First-principles data

A Zn atom (bonded to 4 O; 2.44 Å from the defect) at an O vacancy (charge +2; the missing O was bonded to 1 In, 1 Ga and 1 Zn; nearest metals Ga at 2.1 Å, In at 2.4 Å, Zn at 2.4 Å, Zn at 2.8 Å and In at 3.2 Å) in amorphous InGaZnO4 of low density (5.24 g/cm³) was studied in LAK on r2SCAN geometries (remark: such values missed their lab check; a learned potential made the glass), where its ⁶⁷Zn quadrupole coupling C_Q (eQV_zz/h) equals 38.1 MHz.